DFT results

Formula; Symmetry; Method; Result
Ba18Sr35HgO54; P1; r²SCAN; "mass density 5.51 g/cc; energy relative to the most stable decomposition products 30 meV atom⁻¹; cohesion energy 5.18 eV per atom"
Y4Mo4O11; Pbam; r²SCAN; "calculated minimum direct band gap 0.30 eV; calculated E_gap with SO coupling 0.29 eV"